Simulation summary

the gas-phase dissociative electron attachment e⁻ + GeH3(NEt2) → GeH3 + NEt2⁻ by PBE0-D3(BJ)//ωB97X-D3(BJ) (remark: not checked against measurements) => thermodynamic threshold energy at 0 K 2.22 eV
non-crystalline Sc2O3, reaction Sc-O + H2O → Sc-OH + H-O of one molecule with one Sc-O bond, at one 2.02 Å bond picked for a low transition state, with the attacked Sc bonded to 6 O, and the leaving O to 3 Sc at angles of 98° and 123° to the bond by r2SCAN+rVV10 (remark: a learned potential made the glass; other bonds change too) => ZPVE contribution to the reactant-complex energy (w.r.t. the infinitely separated molecule and glass) 0.05 eV
monoclinic Ga2O3, Ga-site Zn (Zn_Ga), charge +1, spin 1, on the Ga site with 4 O at a mean 1.84 Å, about Cs symmetry, nucleus: Ga with 4 O at 1.82 to 1.87 Å, 3.23 Å from the atom with the most spin by PBEsol on HSE06 geometries => e²qQ/h for ⁶⁹Ga -21.7 MHz, spin-up minus spin-down electron count in the atom's Voronoi cell -0.003 electrons
abstraction reaction WCl5 + CH3 → WCl4 + CH3Cl in the gas phase by r2SCAN-D4//ωB97X-D3(BJ) (remark: the same calculation in ωB97M-V missed its lab check on activation energies; strong spin-orbit coupling is left out) => TS enthalpy relative to isolated reactants (triplet surface, T = 298 K) -7.0 kJ/mol
amorphous InGaZnO4 (a-InGaZnO4), O atom (bonded to 1 In, 1 Ga and 2 Zn; 3.94 Å from the defect) at an O vacancy (charge 0; the missing O was bonded to 1 In, 1 Ga and 1 Zn; nearest metals In at 1.6 Å, Ga at 1.6 Å, Zn at 2.7 Å, Zn at 3.1 Å and Ga at 3.4 Å) by r2SCAN meta-GGA (remark: not checked against measurements; a learned potential made the glass; with the core hole its sign may differ) => initial-state contribution to the O 1s binding energy shift from the average over O atoms in the defect-free film 0.06 eV, O 1s BE shift (initial state only, same atom, defective minus pristine) -0.15 eV
beta-Si3N4, Si-site P adjacent to Si-site Ge (P_Si–Ge_Si), charge -1, atom: Ge with 4 N at 1.82 to 1.86 Å, part of the defect by r2SCAN ΔSCF (remark: such values missed their lab check) => Ge 2p core-level binding energy shift relative to substitutional Ge on the Si site in charge state 0 -0.44 eV, initial-state component of the Ge 2p XPS chemical shift, referenced to germanium substituting for silicon in the 0 charge state -0.38 eV, final-state screening term in ΔEB(Ge 2p) relative to Ge_Si(q = 0) -0.06 eV
gas-phase electron-impact dissociative ionization e + GaBr2I → GaBr2⁺ + I + 2e by r2SCAN-D4//ωB97X-D3(BJ) (remark: not checked against measurements) => thermodynamic threshold energy at 0 K 10.75 eV
Si(111), with one CH3 on each top Si atom, recoil ejection of Si(CH3) from the surface, kick along the outward normal to the group Si(CH3) as a whole, which has 3 Si-Si bonds to the surface and whose Si lies 2.30 Å below the highest atom, 1.15 nm² cell at 0 K, one trajectory after a recoil of 8.971 eV by r2SCAN molecular dynamics => Si(CH3) restoring force (t = 8.43 fs) 3.49 eV/Å, Si(CH3) restoring force (t = 17.26 fs) 4.84 eV/Å, Si(CH3) restoring force (t = 29.26 fs) 4.56 eV/Å, Si(CH3) restoring force (t = 44.26 fs) 2.34 eV/Å, Si(CH3) restoring force (t = 65.26 fs) 0.75 eV/Å, Si(CH3) restoring force (t = 90.76 fs) 0.30 eV/Å
reaction Cu(CH3C(O)CHC(CH2)O)(acac)* → Cu(acac)* + CH3C(O)CHC(CH2)O* on Al-terminated θ-CuAl2(001), acac: acetylacetonate by rev-vdW-DF2 (remark: this method missed its lab check; the surface itself rearranges; a bond is so stretched that an adsorbate may be little more than its pieces) => forward barrier Ea,fwd, referenced to the adsorbed reactant 0.46 eV
hydrogen–silver neutral-atom pair in isolation, lowest electronic state found, spin-unrestricted by scalar-relativistic r2SCAN => number of unpaired electrons (nα − nβ) at r = 0.6 Å 0.00, number of unpaired electrons (nα − nβ) at r = 0.7 Å 0.00, number of unpaired electrons (nα − nβ) at r = 0.8 Å 0.00, number of unpaired electrons (nα − nβ) at r = 0.9 Å 0.00, number of unpaired electrons (nα − nβ) at r = 1 Å 0.00, number of unpaired electrons (nα − nβ) at r = 1.1 Å 0.00
GaN(0001), with three F for every four top Ga atoms, reaction Ga* + F* + Sn(acac)2(g) → Ga(acac)* + SnF(acac)(g) at a top Ga atom (originally bonded to 3 N and 3 F), 1.40 nm² cell by r2SCAN+rVV10 (remark: not checked against measurements; the polar slab has an unscreened field) => ligand uptake energy (negative = exothermic) -1.87 eV
Ru(0001) (clean surface), reaction HfCp(NMe2)3 → C11H22HfN3* + H* (by C-H scission; HfCp(NMe2)3 = (cyclopentadienyl)tris(dimethylamido)hafnium) at a full inhibitor layer of hexafluoroacetylacetone (enol) (bound by Hhfac → C5HO2F6* + ½ H2; 2.5 per nm²), 1.57 nm² cell by rev-vdW-DF2//r2SCAN+rVV10 (remark: not checked against measurements; a product has no bond to the surface, and might desorb; the inhibitors move aside, over an unknown barrier) => reaction energy from the separated reactants to the adsorbed products -1.06 eV